According to HSE06, triclinic KIn3Al4Se8 [#1] has a calculated energy gap of 1.76 eV.
According to r²SCAN, Co4PdS5 [P42/mmc] has a maximum local moment m_max of 2.15 μ_B, a saturation magnetization of 0.00 T and an energy change from FM to the most stable non-FM ordering of -193.8 meV per magnetic atom.
At the r²SCAN level, hexagonal Ti2CuZn3(10-13) surface [#194] shows a surface energy per unit area of 1.85 J/m².
At the r²SCAN level, tetragonal MnGe2(312) surface [#140] shows a workfunction of 4.17 eV.
According to r²SCAN, tetragonal Mg2MnRuN4 [#82] has a magnetic moment of 0.38 μ_B/atom.
According to HSE06, SrCoO2 [I-42d] has a mean AM spin splitting at the HSE06 level of 0.013 eV.
At the r²SCAN level, tetragonal Co3RhSi2 [#123] shows a maximum local moment m_max of 2.01 μ_B, a saturation magnetization of 0.74 T, a Fermi-level spin polarization magnitude of 36 % and an energy change from FM to the most stable non-FM ordering of 23 meV per magnetic atom.
At the r²SCAN level, hexagonal MoRh6Pd [#187] shows a heat of formation of -0.06 eV/atom.